Compound; Symmetry; Case; Functional; Remark; Result
monoclinic indium gallium zinc oxide; P2/m; Zn–N defect pair (Zn_Ga–N_O), Ga and Zn ordered in rows, charge +1, spin 1/2, on the O site with 2 Ga and 2 Zn at a mean 1.99 Å, about Cs symmetry, nucleus: In with 6 O at 2.11 to 2.21 Å, 2.97 Å from the atom with the most spin; hybrid DFT (HSE06); this charge is never the stable one; "quadrupolar coupling constant CQ of ¹¹⁵In 137 MHz; quadrupole asymmetry parameter 0.26; Voronoi spin population of the atom -0.001 electrons; s-projected spin magnetization within the atom's PAW sphere -0.002 electrons; atomic p spin population ρp (PAW sphere) -0.002 electrons"
bixbyite In2O3; Ia-3; vacancy of In, charge 0, spin 1/2, on the In site with 6 O at a mean 2.19 Å, about C2 symmetry, nucleus: In with 5 O at 2.05 to 2.21 Å, 3.16 Å from the atom with the most spin, mean of 2 alike; r2SCAN on HSE06 geometries; the sign means little, as η is near 1; quadrupolar coupling constant CQ of ¹¹⁵In -129 MHz